Task: estimate the r²SCAN molecular dynamics result for one impact of a neutral 25 eV H atom on pristine MgO(100) (normal impact, line of incidence missing the top O by 1.09 Å and the top Mg by 1.11 Å, substrate at 0 K, z measured downward from the highest host atom, z < 0 above) (remark: the slab is thin for this impact; one trajectory, not a mean).
Answer: projectile depth d(t = 5.8 fs) 0.64 angstrom, projectile depth d(t = 6.7 fs) 1.23 angstrom, projectile depth d(t = 13.2 fs) 3.33 angstrom, projectile depth d(t = 18.4 fs) 4.56 angstrom, projectile depth d(t = 20.2 fs) 5.42 angstrom and projectile depth d(t = 27.8 fs) 9.65 angstrom